intermetallic La₆Rh₂Ag (P3̄1m) by r2SCAN with the coupling to phonons → linear specific heat coefficient γel (r2SCAN, incl. any SOC correction) 42.98 mJ/(mol K²)
indium tin oxide InSnO₃ (P3̄1m) by ensemble Monte Carlo (on r2SCAN's valleys corrected by HSE06) → peak electron drift velocity 2.91 10⁷ cm/s, E-field to attain 90% of max. electron velocity 180 kV/cm, electron drift mobility in the field direction from Monte Carlo simulation 370 cm2/V·s, electron ⟨E⟩ at 100 kV/cm 0.078 eV, average electron velocity over the first 50 nm at 100 kV/cm 1.77 10⁷ cm/s, electron drift velocity under an applied field of 100 kV/cm 1.91 10⁷ cm/s
intermetallic NbW₃ (Fm3̄m), (211) surface plane by r2SCAN+rVV10 → surface formation energy 3.90 J m-2
intermetallic V₂Mn₃Al (Cmmm) by r2SCAN → Ep,mid/Ep,max of the three principal plasma energies 0.95, α_sol (flat surface) 48 %, light transmittance τv of a layer of thickness 10 nm under daylight illumination 20 %, −ε1/ε2 at 633 nm 0.00, reflectance at 633 nm 50 %, absolute reflectance anisotropy between polarizations at 633 nm 1 points
scandium hafnium nitride Sc₃Hf₂N₄ (C2/m) by r2SCAN → G 128 GPa, Young's modulus E 314 GPa
ordered Sc₁.₅Ga₀.₅N (P6₃/mmc) by r2SCAN, for the best-conducting or the mean polarisation (remark: above a zero of ε1 at 1.09 eV that is too damped to count) → lowest plasmon energy for the most conductive or the average polarisation 13.50 eV
NaAg4Ga2 (I4/mmm), (101) surface by r2SCAN → work function φ 3.46 eV
barium gold tantalum oxide Ba₂AuTaO₆ (P2₁/m) by r2SCAN → atomic volume 15.0 Å³/atom
thallium strontium oxide Tl₂SrO₄ (Pnma) by HSE06 → calculated smallest direct gap 1.24 eV
SnZn₂GeN₄ (Pmn2₁) by r2SCANh → net magnetic moment μ 0.00 μB per atom
cristobalite-type BAsO₄ (I4̄) by first-order quasi-harmonic phonons in HSE06 (with r2SCAN's k-mesh correction) → maximum linear thermal expansion coefficient over all directions at 300 K (HSE06) 7.4 ppm/°C
intermetallic ScNi₂In₂ (P3̄m1) by r2SCAN+rVV10 → compression modulus 112 GPa
ordered Hf₀.₅Zr₀.₅W₂ (F4̄3m), (211) surface plane by r2SCAN → surface formation energy 3.28 J m-2
D022 TiAl3 (I4/mmm), (110) surface by r2SCAN → surface formation energy 1.88 J m-2
intermetallic HfMoZn₄ (F4̄3m) by r2SCAN, intrinsic part, bands filled at 300 K → unconventional spin Hall conductivity (r²SCAN, spin polarisation along the spin flow) 0 ħ/e S/cm, spin-Hall conductivity (SHC) at the r²SCAN level -83 ħ/e S/cm
2H-NbS₂ by r2SCAN → lowest plasma energy Ep over electric-field directions 1.35 eV, Ep,mid/Ep,max of the three principal plasma energies 1, α_sol (flat surface) 70 %, light transmittance τv of a layer of thickness 10 nm under daylight illumination 70 %, −ε1/ε2 at 633 nm 0.00, reflectance at 633 nm 24 %